First-principles data

Calculations on zinc(0001) on top of strontium fluoride (111) (fluorite type) with r²SCAN+rVV10 (remark: this method failed a lab check: a work of adhesion's change between two substrates) yield a W_sep of 0.370 J m⁻², a metal–substrate work of adhesion W_a (not exceeding 2σ_metal) of 0.372 J m⁻² and a Young contact angle θ_Y of 111 deg.
With r²SCAN+rVV10 with HSE06 band edges, we obtain for Pm-3m Ca3SnO(100)/Pca2_1 hafnium oxide (100) a valence band offset ΔE_v (positive if lower in HfO2) of 5.62 eV and a conduction band offset ΔE_c (positive if lower in HfO2) of -0.179 eV.